Calculated properties

monoclinic hafnium triselenide (P2_1/m, No. 11) / r2SCAN and r2SCAN+rVV10 / static dielectric constant: 12.6
monoclinic In3S5Tl (C2/m, No. 12) / r²SCAN / static dielectric constant: 24.4
cubic Cr4Se8Si (F-43m, No. 216) / r2SCAN and PBEsol+U / static dielectric constant: 15.3
tetragonal CuGeInS4 (I-4, No. 82) / r²SCAN / static dielectric constant: 9.4
Zr2Pd2AlSb (I-42d) / r²SCAN / static dielectric constant: 23.3
rhombohedral CaO12Pt2Sr7 (R32, No. 155) / r²SCAN / static dielectric constant: 13.3
Cd2GeSiP4 (I-4) / r²SCAN / static dielectric constant: 12.7
tetragonal Ba3Ga2O6 (I4/mmm, No. 139) / r²SCAN / static dielectric constant: 18.3
HgGeSe (P3m1) / r2SCAN and r2SCAN+rVV10 / static dielectric constant: 12.7
monoclinic CaCuO3Sr (C2/m, No. 12) / r2SCAN and HSE06 / static dielectric constant: 12.1
monoclinic Ag3LiO6Ru2 (C2/m, No. 12) / PBEsol+U / static dielectric constant: 13.9
orthorhombic BiO7Y3 (Cmcm, No. 63) / r²SCAN / static dielectric constant: 21.4
monoclinic BaO13S4 (C2/c, No. 15) / r²SCAN / static dielectric constant: 6.4
orthorhombic Ca5F2N4Ti (Amm2, No. 38) / r²SCAN / static dielectric constant: 11.7
perovskite thulium manganite / r2SCAN+U and HSE06 / static dielectric constant: 17.3
monoclinic barium diselenide (C2/c, No. 15) / r2SCAN and r2SCAN+rVV10 / static dielectric constant: 10.8